{"compound": "WNb2Si2", "space_group": "P4/mbm", "method": "PET-MAD-S 1.6 (machine-learned potential)", "remark": "without LO-TO splitting", "maximum zone-center phonon frequency (no LO-TO splitting) [1/cm]": 431}
{"compound": "YInSc2B2N6", "space_group": "Cm", "method": "r2SCAN", "⟨d⟩ from the B site to its 6 NNs [Å]": 2.060}
{"compound": "FeSi₂", "space_group": "P4/mmm", "system": "-2% uniaxial deformation along [001]", "method": "vdW-DF3-opt1", "lowest zone-center optical phonon frequency (negative if imaginary) [1/cm]": 225.6}
{"compound": "HgTl₂SnBr₄", "space_group": "C2/m", "method": "HSE06", "theoretical band gap [eV]": 1.9}